DFT results

one adsorbed Cu atom at a B-type step (triangular microfacet) of Cu(111) with an alternating Cu–Si step edge by transition-state theory on RPBE with r²SCAN+rVV10's prefactor (remark: the same calculation in r2SCAN+rVV10 missed its lab check on barriers; the added element's arrangement is assumed) → interlayer mass-transport rate per path, hopping mechanism, downward, at 25 °C 3.7e+08 s⁻¹, interlayer mass-transport rate per path, hopping mechanism, downward, at 100 °C 2.1e+09 s⁻¹, interlayer mass-transport rate per path, hopping mechanism, downward, at 250 °C 1.6e+10 s⁻¹, interlayer mass-transport rate per path, hopping mechanism, downward, at 400 °C 4.7e+10 s⁻¹